formula & method & remark & result \\
\hline
tetragonal WSi₂(001) deposited on tetragonal Ca₂ZnN₂(001) & r²SCAN+rVV10 & - & shortest distance across 1.76 Å; interface dipole 2.77 eV \\
interface between Tc₃Pt and amorphous HfO₂ & r2SCAN & a learned potential made the glass & work function of the parted electrode 4.416 eV; unrelaxed work of separation 2.538 J/m² \\
cubic TaIr₃(111) deposited on cubic Laves phase PrPt₂(111) & r²SCAN+rVV10 & - & work of separation 3.95 J/m²; shortest distance across 2.72 Å; contact potential 1.45 eV \\
monoclinic HfSe₃(001) on a cubic GeTe(110) substrate & r²SCAN+rVV10 with HSE06 band edges & - & valence offset (film less substrate) -1.01 eV; conduction offset (film less substrate) -0.46 eV \\
β-Al1.25In0.5Ga0.25O3/β-Al0.5Ga1.5O3 on β-Al0.5Ga1.5O3(001) & a dielectric-dependent hybrid+SOC & - & electron barrier from the first layer into the second -0.039 eV; calculated first layer's gap 5.603 eV; calculated second layer's gap 5.547 eV \\
interface between Pt₃Ba and amorphous HfO₂ & r²SCAN with HSE06 band edges & a learned potential made the glass; doubtful & hole barrier 3.80 eV \\
interface between crystalline TiV and amorphous Al₂O₃ & r2SCAN & a learned potential made the glass; this method failed its lab check & effective work function 3.753 eV \\
tetragonal LaCuOSe(101) on a monoclinic Lu₂SiO₅(11-1) substrate & r²SCAN+rVV10 with HSE06 band edges & - & valence offset (film less substrate) 3.72 eV; conduction offset (film less substrate) -0.17 eV \\